Simulation summary

compound	case	theory	remark	result
amorphous SiO2 surface with an OH density of 4.1 nm⁻²	Mo(CO)6 adsorbed on a full inhibitor layer of 1,2,4-triazole (bound by triazole + OH* → C2H2N3* + H2O; 3.4 per nm²), less one molecule per cell,, 1.45 nm² cell	rev-vdW-DF2//r²SCAN+rVV10	not checked against measurements; one patch of a glass that a learned potential made; the slab has a lower form	adsorption energy for molecular (undissociated) adsorption, negative if favourable -0.56 eV
alpha-Ge	Pt(Ge), net spin 1 μB at charge -1 and 0 μB at charge -2	HSE06	the spin is unsure; such values missed their lab check	lattice relaxation energy in charge state -1, starting from the relaxed structure of charge state -2 0.11 eV; Huang–Rhys factor in charge state -1, starting from the geometry of charge state -2 11; effective vibrational quantum ħΩ at charge -1 along the generalized coordinate Q between charge states -1 and -2 10 meV; lattice relaxation energy in charge state -2, starting from the relaxed structure of charge state -1 0.12 eV; Huang–Rhys factor in charge state -2, starting from the geometry of charge state -1 14; effective vibrational quantum ħΩ at charge -2 along the generalized coordinate Q between charge states -1 and -2 9 meV
CH2C(CH)N adsorbate on TaSi2(10-12), Si-terminated	-	rev-vdW-DF2	this method missed its lab check	formation energy relative to CH4(g), NH3(g) and H2(g) 2.83 eV
non-crystalline InGaZnO4	O atom (bonded to 1 In, 1 Ga and 1 Zn; 2.93 Å from the defect) at an O vacancy holding one H (charge +1; as H on metal; the missing O was bonded to 1 In, 1 Ga and 1 Zn; nearest metals Zn at 1.9 Å, Ga at 2.0 Å, In at 2.2 Å, Ga at 2.6 Å and Ga at 2.9 Å)	r2SCAN	not checked against measurements; a learned potential made the glass; without the cell's charged background, about 0.2 eV higher per unit of positive charge; with the core hole its sign may differ	O 1s BE shift (initial state only) vs. mean O BE of the defect-free film -0.21 eV; change in the atom's initial-state O 1s binding energy on introducing the defect 0.12 eV